{"compound": "amorphous Si31H27B23N19 at 2.124 g/cm³", "method": "r2SCAN with HSE06's shift", "remark": "a learned potential made the glass; this method failed a lab check: refractive index", "refractive index at a wavelength of 633 nm": 2.817}
{"compound": "amorphous Zn0.56Sn0.3In0.07Si0.07Ox", "method": "r2SCAN with HSE06's shift", "remark": "a learned potential made the glass", "refractive index at a wavelength of 633 nm": 2.032}